Computed values

compound, space group, system, lab value, method, calculated Eg^dir [eV]
trigonal ZnPbSSe, #156, lattice parameters set to PbCdSSe values, -, HSE06@PBE, 2.397
monoclinic Mo₂SSe₂Te, #6, -2% axial strain in the [010] direction, -, GW (G₀W₀@PBE), 1.394
hexagonal ZnO, #186, -, "ZnO (wurtzite, P63mc): band gap = 3.2 eV", DFT (PBE), 0.638
monoclinic SnGaAlCd₃O₈, #8, (010) in-plane biaxial strain of +2%, -, HSE06@PBE, 1.938